Calculated properties

PET-OMat-S (machine-learned potential) predicts that Ga3PAsSb (space group #21) has a formation energy of -0.25 eV/atom.
DFT (PBEsol) gives Ni2Ag3 (space group R-3m) a formation energy of 0.23 eV/atom.
revTPSS predicts that La3Au3SbAs2H3 (space group R3) (remark: doubtful: it includes the strain energy of another functional's geometry) has a formation energy of -0.75 eV/atom.
AM05 gives CaCdZn3Se5 (space group #44) a formation energy of -0.78 eV/atom.
SevenNet-l3i5 (machine-learned potential) gives RbZn2BO3Br2 (space group R32) a formation energy of -1.79 eV/atom.
DFT (PBEsol) gives BaMg3 (space group P63/mmc) a formation energy of 0.01 eV/atom.
WC gives In3Ga2AlP6 (space group #21) a formation energy of -0.31 eV/atom.
DFT-LDA gives Ga2ZnGeN4 (space group #82) a formation energy of -0.67 eV/atom.
hybrid DFT (HSE06) predicts that Pd5Cu (space group #123) has a formation energy of -0.07 eV/atom.
mBEEF predicts that Ta2NbAsP2 (space group #38) (remark: doubtful: it includes the strain energy of another functional's geometry) has a formation energy of -0.80 eV/atom.
PET-OMat-S (machine-learned potential) gives CaSc2Ir3 (space group P4/mmm) a formation energy of -0.74 eV/atom.
DFT (PBEsol) gives InGaAlP3 (space group #36) a formation energy of -0.38 eV/atom.
r2SCAN+rVV10 gives AlIn3GeO8 (space group #8) a formation energy of -2.02 eV/atom.
SCAN gives TiNb2Al2 (space group #127) a formation energy of -0.33 eV/atom.
hybrid DFT (HSE06) gives Co2PdSn4 (space group #166) a formation energy of -0.03 eV/atom.
hybrid DFT (HSE06) predicts that Ga2Al4N3As3 (space group #25) has a formation energy of -0.58 eV/atom.